Task: estimate the HSE06@PBE result for an atomically thin sheet of LuLaGeI₂ (remark: doubtful).
Answer: EA 4.00 eV

Task: estimate the PBEsol+SOC result for an atomically thin sheet of platinum diselenide (+0.75% biaxial strain in its plane).
Answer: EA 4.38 eV

Q: What does PBE give for an atomically thin sheet of NbInS₄?
A: The EA is 5.92 eV.

Q: What does HSEsol give for an atomically thin sheet of InSbSeTe₂ (-1% biaxial strain in its plane) (remark: doubtful)?
A: The EA is 4.81 eV.

Q: What does optB88-vdW give for a sheet of Al2SeS (on the lattice of Ga2SeS)?
A: The EA is 4.08 eV.

Q: What does LDA give for an atomically thin sheet of ordered Hf₀.₅Zr₀.₅Se₂ (+1.5% uniaxial strain along a shortest lattice vector)?
A: The EA is 5.37 eV.

Q: What does PBE give for an atomically thin sheet of ordered InSe₀.₅S₀.₅ (remark: doubtful)?
A: The EA is 4.52 eV.

Q: What does HSE06@PBE give for an atomically thin sheet of Ba₃ICl₅ (on the lattice of Pb3ICl5) (remark: doubtful)?
A: The EA is 2.82 eV.

Q: What does HSE06+D3(BJ) give for an atomically thin sheet of Sn₃GeSSe₇ (remark: doubtful)?
A: The EA is 5.25 eV.

Task: estimate the PBEsol result for an atomically thin sheet of antimony(III) telluride.
Answer: EA 4.14 eV

Q: What does HSE06 give for an atomically thin sheet of tin(IV) selenide?
A: The EA is 5.02 eV.

Q: What does HSE06@PBE give for an atomically thin sheet of GeBi₂Te₄ (+1% uniaxial strain in its plane, at right angles to a shortest lattice vector) (remark: doubtful)?
A: The EA is 4.19 eV.